Within r2SCAN+D3(BJ), a 2D sheet of Ta5Se2 (No. 139) (1 layer thick) is found to have a calculated band gap of 0.0 eV.
Within HSE, a neutral Si vacancy defect in CoLa2Si (No. 160) (periodic cell with 28 atoms) is found to have a density of electronic states g(E) within roughly 0.4 eV on either side of the Fermi level of 0.783 states/eV per atom.
Within HSE, the (110) surface plane of AlCo2Zr (No. 225) (4.2 Å slab) (remark: doubtful) is found to have a workfunction of 3.7 eV.
Within HSE, In substituting for Zn in Cu2ZnSiSe2Te2 (C2) (25% In) (remark: doubtful) is found to have a calculated maximum gap around the Fermi energy of 0.749 eV, a M_tot per cell of 0.000 Bohr magnetons and a maximum atom-resolved spin moment of 0.000 Bohr magnetons.